Calculated properties

Crystal & Symmetry & System & Method & Remark & Result \\
\hline
CdHg3SeS3 & R3m & - & AM05 & doubtful: it includes the strain energy of another functional's geometry & enthalpy of mixing ΔH$_{mix}$ from the P$\bar{4}$3m end members CdHg$_3$Se$_4$ and CdHg$_3$S$_4$ 4.207 meV atom⁻¹ \\
Zn$_7$S$_2$Te$_5$ & R3m & neutral Zn vacancy defect (site 3 of 7), 42-atom cell & DFT-r2SCAN & - & average outward breathing displacement of the defect's nearest neighbours -0.189 Å; displacement d$_{max}$ of the most displaced host atom 0.213 Å \\
MnBeSe$_2$ & P$\bar{4}$m2 & - & SCAN & doubtful: it includes the strain energy of another functional's geometry & enthalpy of mixing ΔH$_{mix}$ from the F$\bar{4}$3m end members BeSe and MnSe 45.72 meV atom⁻¹ \\
Mn$_4$FeGe$_3$ & P$\bar{3}$1m & neutral Ge vacancy defect, 32-atom cell & DFT-r2SCAN & - & average outward breathing displacement of the defect's nearest neighbours -0.039 Å; displacement d$_{max}$ of the most displaced host atom 0.088 Å \\
V$_2$Cr$_3$ & I4/mmm & neutral antisite vanadium on the Cr sublattice (14-fold site), 25-atom cell, V-rich & DFT-r2SCAN & - & defect formation energy -0.05 eV \\
TiNiGe & - & (110) film, about 8 Å thick (on the ordered crystal's own axes), with Si for the outermost Ge & DFT-HSE06 & - & electron affinity 3.71 eV \\
MnNiSe2 & P-3m1 & - & DFT-r2SCAN & - & density of electronic states g(E) within roughly 0.4 eV on either side of the Fermi level 0.603 states/eV per atom; spin polarisation in the vicinity of the Fermi level -25.62 %; largest local magnetic moment (spin contribution) 4.546 μ_B \\
Rh$_5$Ge$_2$Si & Pbam & - & DFT-r2SCAN & - & theoretical band gap 0.00 eV \\
MgZr4Zn & P4/mmm & (110) surface, 8.9 Å film & DFT-PBEsol & - & mean nearest-neighbor separation 2.923 Å; distance between the top and bottom atomic planes of the slab 6.790 Å; shortest interatomic distance 2.832 Å \\
MgYAuCu & F$\bar{4}$3m & - & DFT-PBEsol & without LO-TO splitting & highest phonon wavenumber at q = 0 (without LO–TO splitting) 226 cm^-1 \\
Ni$_5$Si & P$\bar{6}$2m & (10$\bar{1}$0)-oriented surface, 14.7 Å film & DFT-r2SCAN & - & surface energy 2.62 J/m2 \\
Ca2SiS4 & Fddd & (001) surface, 11.2 Å film & DFT-PBEsol & - & electron affinity 3.44 eV \\
Nb3PtS8 & P-3m1 & - & r²SCAN+D3(BJ) & - & incompressibility 40 GPa \\
Pt5PdTe12 & C2/m & neutral Te vacancy (site 3 of 4), 36-atom cell & r²SCAN-L & - & density of electronic states g(E) within roughly 0.4 eV on either side of the Fermi level 0.391 states/eV per atom \\
HfCrP & P$\bar{6}$2m & - & WC & - & theoretical band gap 0.00 eV \\
bridgmanite (MgSiO3) & Pnma & S substituting for O (4-fold site), 1 in 24 & DFT-r2SCAN & - & substitutional energy 6.60 eV \\